{"compound": "VMn5Ga4", "space_group": "P4/mmm", "method": "DFT-r2SCAN", "remark": "doubtful: it includes the strain energy of another functional's geometry", "heat of formation [eV atom⁻¹]": -0.1}